DFT results

Task: estimate the optB86b-vdW result for CoFeO2 (space group P3m1).
Answer: density of states N(E) averaged over approximately EF ± 0.4 eV 1.101 states/eV per atom, spin polarization near the Fermi level -64.07 % and highest spin magnetic moment among all atomic sites 3.607 μ_B

Q: What does PBE+SOC give for FeB-type titanium monosilicide (space group Pnma)?
A: The density of states N(E) averaged over approximately EF ± 0.4 eV is 0.400 states/eV per atom.

Task: estimate the SCAN result for ordered Hf0.25Zr0.25Ti0.5Ge0.5Si1.5 (space group C2).
Answer: density of states N(E) averaged over approximately EF ± 0.4 eV 0.339 states/eV per atom

Q: What does TPSS give for Ni9PtCo2 (space group P4/mmm)?
A: The density of states N(E) averaged over approximately EF ± 0.4 eV is 1.315 states/eV per atom, the spin polarization near the Fermi level is -67.79 % and the highest spin magnetic moment among all atomic sites is 1.867 μ_B.

Q: What does optB88-vdW give for ordered W0.5Mo0.5Se0.75Te1.25 (space group Pm) (uniaxial [010] strain of +1%)?
A: The density of states N(E) averaged over approximately EF ± 0.4 eV is 0.335 states/eV per atom.

Task: estimate the revPBE result for GaCuSi (space group F-43m) (remark: doubtful).
Answer: density of states N(E) averaged over approximately EF ± 0.4 eV 0.271 states/eV per atom

Q: What does GGA-PBE give for Fe7Si4 (space group P-6m2) (same cell size and shape as Fe7Ge4)?
A: The density of states N(E) averaged over approximately EF ± 0.4 eV is 0.866 states/eV per atom, the spin polarization near the Fermi level is -31.31 % and the highest spin magnetic moment among all atomic sites is 2.392 μ_B.

Task: estimate the GGA-PBE result for Cr2WMoN4 (space group P3m1) (-3.6% biaxial strain in the (0001) plane) (remark: doubtful).
Answer: density of states N(E) averaged over approximately EF ± 0.4 eV 0.547 states/eV per atom

Q: What does optB86b-vdW give for ordered ReS1.5Se0.5 (space group P-3m1)?
A: The density of states N(E) averaged over approximately EF ± 0.4 eV is 0.845 states/eV per atom.

Task: estimate the GGA-PBE result for ordered W0.5Mo0.5N (space group P3m1) ((0001) plane strained biaxially by +1.2%).
Answer: density of states N(E) averaged over approximately EF ± 0.4 eV 0.718 states/eV per atom, strain energy Es 3.842 meV/atom and average in-plane stress (tensile positive) 3.973 GPa

Task: estimate the GGA-PBE result for Co6ZrGe6 (space group P6/mmm) ((0001) plane strained biaxially by +1.5%).
Answer: density of states N(E) averaged over approximately EF ± 0.4 eV 0.778 states/eV per atom, strain energy Es 5.286 meV/atom and average in-plane stress (tensile positive) 4.363 GPa

Q: What does vdW-DF-cx give for Mo3NbSe2Te6 (space group Imm2) (remark: doubtful)?
A: The density of states N(E) averaged over approximately EF ± 0.4 eV is 0.334 states/eV per atom.